DFT results

Task: estimate the r²SCAN+D3(BJ)-ATM result for C3H7NO2 (#2).
Answer: electron band mass 2.13 m₀

Task: estimate the MS0 result for CuAg5 (#65) (remark: doubtful: the k-mesh, or the interpolation on it, may be too coarse).
Answer: density of states N(E) averaged over approximately E_F ± 0.2 eV 0.285 states/eV per atom

Task: estimate the r²SCAN+rVV10 result for TaW3Se8 (#44).
Answer: calculated E_g 0.00 eV

Q: What does GGA-PBEsol give for Li2MgCdAs2 (#115)?
A: The Debye characteristic temperature from elastic data is 350.5 K.

Q: What does GGA-PBEsol give for GeIrF6 (#143)?
A: The formation energy per atom is -1.72 eV/atom.

Task: estimate the r²SCAN result for In2Ga2B4AsP7 (#1) (ordered, space group P1, 25% unlike pairs).
Answer: mean atomic volume 16.9 Å³/atom

Q: What does GGA-PBEsol give for Mn2SnPb3 (#42) (ε_biax = +2.4% in the (001) plane)?
A: The mean atomic volume is 22.4 Å³/atom.

Q: What does HISS give for AuAl (P21/m) (+0.5% uniaxial strain along [001])?
A: The density of states N(E) averaged over approximately E_F ± 0.2 eV is 0.182 states/eV per atom.

Task: estimate the GAM result for BaVF6 (#166).
Answer: net magnetization 0.12 μB per atom

Task: estimate the GGA-PBEsol result for delafossite SmCuO2.
Answer: density of states N(E) averaged over approximately E_F ± 0.2 eV 1.393 states/eV per atom, average electron speed at the Fermi level 0.644 10⁵ m/s, spin polarization around the Fermi energy 100 % and largest atomic spin magnetic moment 5.058 μ_B

Q: What does r²SCAN give for WCu4 (#87) (remark: doubtful: it includes the strain energy of another functional's geometry)?
A: The formation energy per atom is 0.41 eV/atom.

Task: estimate the r²SCAN result for LaLuV2O8 (#119) (ε_biax = -1.6% in the (100) plane).
Answer: mean atomic volume 13.7 Å³/atom

Q: What does r²SCAN give for TiNbSn2As2 (#99) (ε_biax = +3% in the (001) plane)?
A: The calculated E_g is 0.00 eV.

Q: What does RPA@PBEsol give for VRuCrPt (#47) (remark: doubtful: it includes the strain energy of another functional's geometry)?
A: The formation energy per atom is -0.28 eV/atom.

Q: What does r²SCAN give for CdGa4Sb4S (#160)?
A: The electron band mass is 0.04 m₀.

Task: estimate the SCAN+rVV10 result for C4H4Cl2HgN2O (#14) (under 4.5 GPa) (remark: doubtful).
Answer: orientationally averaged effective hole mass (harmonic average) 5.179 m₀